{"formula": "gas-phase reaction GeMeCl3 → GeCl3 + Me", "xc": "CCSD(T)//PBE0-D3(BJ)", "DH_298 (bond dissociation enthalpy) [kJ/mol]": 336.8}